Computed values

compound & space group & case & functional & remark & result \\
\hline
AlO$_8$W$_3$ & P$\bar{1}$ & - & DFT-r2SCAN & - & a-axis length 4.910 Å; b lattice parameter 5.571 Å; unit cell dimension c 9.217 Å \\
CaMg2Ir & Cmcm & - & DFT-PBEsol & - & formation energy from the elements -0.30 eV atom⁻¹ \\
Cr$_2$NbSe$_6$ & C2/m & isolated sheet, number of layers: 2 & vdW-DF2 & - & calculated band-gap energy 0.00 eV \\
AlAs$_2$HfZr$_5$ & Amm2 & - & LAK & - & DOS within ~0.4 eV of E$_F$ 0.373 states/eV per atom \\
CHfSiZr(110) & P4/mmm & film 7.5 angstroms in thickness & r2SCAN+SOC & doubtful: it includes the strain energy of another functional's geometry & surface energy 1.06 J/m2 \\
B$_2$Co$_3$Lu & P6/mmm & Sc incorporated on the Lu sublattice, 1 of 6 replaced & r2SCAN+SOC & - & DOS within ~0.4 eV of E$_F$ 0.559 states/eV per atom \\
Rh2Ni5Al7 & P2/m & - & DFT (LDA) & - & DOS within ~0.4 eV of E$_F$ 0.433 states/eV per atom \\
MoS$_3$Se$_5$W$_3$ & P3m1 & neutral vacant S site (site 2 of 3), 36-atom supercell, elemental reference states & r2SCAN+D3(BJ) & - & formation enthalpy 3.83 eV \\